Computed values

compound & system & theory & remark & result \\
\hline
Si(111):Cl with a single Cl on every topmost Si atom & surface Si atom (bonded to 3 Si, and to O of the adsorbate; 2.8 Å below the adsorbate-free surface's top heavy atom) beside reacted H2O2 (split into H2O (with no bond to the surface) and O (on Si)), coverage 0.87 per nm² & r2SCAN+rVV10 & other products may be lower & lower end of the Si–Si bond-length range 2.31 Å; largest bonded Si–Si distance 2.36 Å; d(Si–O_ads) 1.63 Å \\
clean Ru(0001) surface & intact adsorbed W(NtBu)2(NMe2)2, coverage 0.63 per nm² & r2SCAN on r2SCAN+rVV10 geometries & partly dissociated, with a bond stretched by over 18%; at best metastable, as a reacted form is lower & Φ_(surface+adsorbate) 3.44 eV \\
(001)-oriented polar orthorhombic Hf$_{0.5}$Zr$_{0.5}$O$_2$ (space group Pca2_1) between short-circuited titanium-terminated TiB$_2$(0001) electrodes & 8 cation planes thick, ordered alloy, AlB2-type TiB2 strained to fit the film, abrupt single-domain model, polarization counted from cubic fluorite & r2SCAN+rVV10 & not checked against measurements; a band edge is near the Fermi level in r2SCAN+rVV10, so carriers may spill into the film & electric field in the film perpendicular to the interfaces (positive in the polarisation direction) -4.0 MV/cm \\
alpha-cristobalite SiO$_2$ (101) surface carrying 4.9 × 10¹⁴ single silanols/cm² & band of the O-H stretch of weakly hydrogen-bonded OH bonded to Si (the lower in wavenumber of 2 such; 4 modes per cell), 1.6 nm² cell & rev-vdW-DF2 & not checked against measurements & infrared intensity per cell for polarization perpendicular to the surface 68 km/mol \\